With DD-PBE0 on HSE06 geometries, we obtain for Sr on Hf's site next to interstitial H in monoclinic HfO2 (P21/c) (charge 0, spin 1/2, about C1 symmetry, nucleus: Hf with 7 O at 2.03 to 2.28 Å, 3.91 Å from the atom with the most spin) (remark: this charge is never the stable one; the isotropic part lacks core polarization) an isotropic component of the ¹⁷⁷Hf hyperfine tensor of 8.38 MHz and a dipolar ¹⁷⁷Hf hyperfine coupling constant T (A∥ = a_iso + 2T) of 3.45 MHz.